Computed values

DLPNO-CCSD(T)/CBS//B3LYP-D4 plus ωB97M-V/SMD solvation run on Si(CH₃)₃–CH₃ + OH⁻(aq) (Si–C cleavage, low-k SiCOH cluster model), with 3 extra water molecules treated explicitly, 1 mol L⁻¹ etchant, direct pathway involving no adduct (remark: this method missed its lab check; the change with temperature is unreliable; B3LYP-D4 and ωB97M-V disagree, so the saddle may be misplaced) finished: log10(k_Eyring/s⁻¹) per bond at 80 °C with 1 mol/L etchant = -14.8
DLPNO-CCSD(T)/CBS//B3LYP-D4 plus ωB97M-V/SMD solvation run on Si-H bond cleavage in Si(SiH₃)F₂-H (Si cluster model) by aqueous F⁻, with 3 extra explicit water molecules and 1 M etchant, via an associative route (remark: this method missed its lab check; the change with temperature is unreliable) finished: log10(k_Eyring/s⁻¹) per bond at 80 °C with 1 mol/L etchant = -2.4
ωB97M-V/C-PCM//B3LYP-D4 run on the aqueous cleavage of the Sn-O bond of Sn(OH)3-OSn(OH)3 (a cluster model of SnO2) by F⁻, 3 further explicit waters, etchant at 1 mol/L, a path on which the metal first binds the new group (remark: this method missed its lab check; the change with temperature is unreliable; another path, with a much lower barrier, may be taken instead; the metal has fewer neighbors than in many solids, so may react far more easily than its film; the metal may hold too few waters; ωB97M-V's barriers on metals are below measured ones; forms with a further bridge, which can be much lower, were left out) finished: log10(k_Eyring/s⁻¹) per bond at 80 °C with 1 mol/L etchant = 6.5
LC-ωPBE-D3(BJ)/SMD//B3LYP-D4 run on HF-induced Ge-Ge bond breaking in GeF₃-GeH₃ (a germanium cluster model) in water, with 3 extra explicit water molecules and 1 M etchant, via an associative route (remark: this method missed its lab check; the change with temperature is unreliable; ωB97M-V's barriers for Ge and SiGe are far above those from measured etch rates) finished: log10(k_Eyring/s⁻¹) per bond at 80 °C with 1 mol/L etchant = -16.5
r²SCAN-D4/SMD//B3LYP-D4 run on the aqueous cleavage of the In-Sb bond of InCl2(H2O)-SbH2 (a cluster model of InSb) by OH⁻, 3 further explicit waters, etchant at 1 mol/L, hydrolysis (remark: this method missed its lab check; the change with temperature is unreliable; the metal has fewer neighbors than in many solids, so may react far more easily than its film; the metal may hold too few waters; ωB97M-V's barriers on metals are below measured ones) finished: log10(k_Eyring/s⁻¹) per bond at 80 °C with 1 mol/L etchant = -3.8
r²SCAN-D4/SMD//B3LYP-D4 run on aqueous Ge–H oxidation of germanium, modeled as a Ge(GeH₃)₃-H cluster, with peracetic acid as the oxidant, microsolvated by 3 additional waters, 1 mol/L etchant, concerted oxidation (remark: this method missed its lab check; the change with temperature is unreliable; B3LYP-D4 and ωB97M-V disagree, so the saddle may be misplaced; ωB97M-V's barriers for Ge and SiGe are far above those from measured etch rates) finished: log10(k_Eyring/s⁻¹) per bond at 80 °C with 1 mol/L etchant = 2.9
PBE0-D3(BJ)/SMD//B3LYP-D4 run on aqueous cleavage of the Si-O bond of Si(OH)-O at a corner of the prism Si6O9, on the edge between its two triangles, whose other corners bear H (a cluster model of SiO2) by water, +3 explicit H2O, pure H2O, associative (remark: this method missed its lab check; the change with temperature is unreliable) finished: log10(k_Eyring/s⁻¹) per bond at 80 °C in pure water = -2.5, log10(k_Eyring/s⁻¹) per bond at 160 °C in pure water = -1.4
r²SCAN-D4/SMD//B3LYP-D4 run on the aqueous oxidation of the Si-Ge bond of SiH(GeH3)(OH)-GeH3 (a cluster model of SiGe) by peracetic acid, 3 further explicit waters, etchant at 1 mol/L, multistep oxidation (remark: this method missed its lab check; the change with temperature is unreliable; ωB97M-V's barriers for Ge and SiGe are far above those from measured etch rates) finished: log10(k_Eyring/s⁻¹) per bond at 80 °C with 1 mol/L etchant = 2.6
LC-ωPBE-D3(BJ)/SMD//B3LYP-D4 run on the aqueous cleavage of the Si-Si bond of SiHF2-SiH3 (a cluster model of silicon) by water, 3 further explicit waters, in pure water, associative path (remark: this method missed its lab check; the change with temperature is unreliable) finished: log10(k_Eyring/s⁻¹) per bond at 80 °C in pure water = -2.7, log10(k_Eyring/s⁻¹) per bond at 160 °C in pure water = -1.3
PBE0-D3(BJ)/SMD//B3LYP-D4 run on aqueous Ge–H oxidation of germanium, modeled as a GeH(GeH₃)(OH)-H cluster, with peracetic acid as the oxidant, microsolvated by 3 additional waters, 1 mol/L etchant, concerted oxidation (remark: this method missed its lab check; the change with temperature is unreliable; B3LYP-D4 and ωB97M-V disagree, so the saddle may be misplaced; ωB97M-V's barriers for Ge and SiGe are far above those from measured etch rates) finished: log10(k_Eyring/s⁻¹) per bond at 80 °C with 1 mol/L etchant = -2.3
LC-ωPBE-D3(BJ)/SMD//B3LYP-D4 run on aqueous-phase H₂O₂ oxidation of the Si-Si bond in a Si(SiH₃)(SnH₃)(OH)-SiH₃ cluster representing SiGeSn, microsolvated by 3 additional waters, 1 mol/L etchant, concerted oxidation (remark: this method missed its lab check; the change with temperature is unreliable; a lower path may exist) finished: log10(k_Eyring/s⁻¹) per bond at 80 °C with 1 mol/L etchant = -13.6
LC-ωPBE-D3(BJ)/SMD//B3LYP-D4 run on the aqueous cleavage of the Si-N bond of SiF-NH at a corner of the cage Si4(NH)6, whose other corners bear H (a cluster model of silicon nitride) by F⁻, 3 further explicit waters, etchant at 1 mol/L, associative path (remark: this method missed its lab check; the change with temperature is unreliable; ωB97M-V's Si-N barriers are far below those from measured etch rates) finished: log10(k_Eyring/s⁻¹) per bond at 80 °C with 1 mol/L etchant = 2.0